HISS predicts that the (110) surface of NbPdSi (Pnma) (d<sub>slab</sub> = 9.7 Å) (remark: doubtful: it includes the strain energy of another functional's geometry) has a surface energy of 2.51 J/m2. HSE06 gives the (110) surface of AuO (P2<sub>1</sub>/c) (d<sub>slab</sub> = 10.9 Å) (remark: doubtful: it includes the strain energy of another functional's geometry) a surface energy of 1.11 J/m2. HSE06 gives the (110) surface of Ir<sub>3</sub>Ni (P4/mmm) (d<sub>slab</sub> = 5.7 Å) (remark: doubtful: it includes the strain energy of another functional's geometry) a surface energy of 3.23 J/m2. r2SCAN gives the (11-20) surface of In3AlAs2Sb2 (P3m1) (6.6 Å film) a surface energy of 0.42 J/m2. MACE-MPA-0 (machine-learned potential) gives the (110) surface of Hf<sub>4</sub>Ru<sub>5</sub>Sn (P4/mmm) (d<sub>slab</sub> = 9.1 Å) a surface energy of 1.79 J/m2. SevenNet-l3i5 (machine-learned potential) predicts that the (11-20) surface of BaMnWO<sub>6</sub> (P312) (d<sub>slab</sub> = 5.1 Å) has a surface energy of 0.63 J/m2. PET-OMat-S (machine-learned potential) gives the (100) surface of Pt<sub>4</sub>Pd<sub>3</sub>Sb (I4/mmm) (d<sub>slab</sub> = 4.0 Å) a surface energy of 1.45 J/m2. BEEF-vdW gives the (100) surface of Mn<sub>4</sub>RhCo<sub>3</sub> (I4/mmm) (d<sub>slab</sub> = 10.1 Å) (remark: doubtful: it includes the strain energy of another functional's geometry) a surface energy of 2.31 J/m2.